Computed values

orthorhombic CaTh3N4 in Cmmm by r2SCAN+rVV10 → shear modulus 84 GPa, Young's modulus 216 GPa
tetragonal CaHgZn2S4 in I-42m by an optimally tuned hybrid with spin-orbit coupling → calculated band gap 3.17 eV
triclinic KFeH4P4O14 in P-1 by r2SCAN+U+rVV10 → formation energy -2.07 eV/atom
rhombohedral ScIn3S6 in R3 by DFT (r2SCAN) → density 4.38 g/cm³, energy above competing phases 38 meV/atom, cohesive energy 3.98 eV/atom
Au2GaBO4 in I-4 by hybrid DFT (HSE06) → calculated least direct gap 0.73 eV
orthorhombic P4Se5 in Pna2_1 by r2SCAN+D4 → shear modulus 6 GPa, Young's modulus 16 GPa
Li2SrCl4 in I-42d by DFT (r2SCAN) → magnetic moment 0.00 μB/atom
tetragonal Al2GeTe in I-42d by derived from DFT (r2SCAN) → band gap of the r2SCAN run from which G0W0 starts 1.35 eV
rhombohedral Sr4N2IBr in R-3m by r2SCAN+rVV10 → volume 25.4 Å³/atom
Ni4AlGe3 in R3 by DFT (r2SCAN) → volume 12.4 Å³/atom
orthorhombic HfVW in Imma, (010) slab by DFT (r2SCAN) → work function 3.82 eV
rhombohedral BaAl2H8 in R-3m by DFT (r2SCAN) → volume 13.2 Å³/atom
tetragonal LaC2 by DFT (r2SCAN) → shear modulus 39 GPa, Young's modulus 103 GPa
hexagonal Zr2GeTe in P6_3/mmc by DFT (r2SCAN) → volume 22.7 Å³/atom
hexagonal ThNi2H6 in P-62m by DFT (r2SCAN) → density 8.17 g/cm³, energy above competing phases 305 meV/atom, cohesive energy 3.35 eV/atom, states at Fermi level 0.39 per eV per atom
epsilon-Ag3Sn, (001) slab, different surface termination by DFT (r2SCAN) → surface energy 0.68 J/m2
hexagonal TmPt2B in P6_222, (20-21) slab by DFT (r2SCAN) → surface energy 1.90 J/m2
rhombohedral Sr4NiRe2O12 in R-3m by DFT (r2SCAN) → formation energy -2.46 eV/atom
cubic W2Co21B6 in Fm-3m by DFT (r2SCAN) → density 9.85 g/cm³, energy above competing phases 23 meV/atom, cohesive energy 5.39 eV/atom, states at Fermi level 0.76 per eV per atom
trigonal NiAsO3 in P-31m by r2SCAN+U → shear modulus 50 GPa, Young's modulus 130 GPa
tetragonal BaCaSn2O6 in P4/mmm by DFT (r2SCAN) → volume 13.5 Å³/atom
orthorhombic Nb2C in Pbcn by DFT (r2SCAN) → magnetic moment 0.00 μB/atom
monoclinic CaAl2O4 in P2_1 by hybrid DFT (HSE06) → calculated band gap 6.01 eV
RbLiS in P4/nmm by DFT (r2SCAN) → density 2.92 g/cm³, cohesive energy 3.14 eV/atom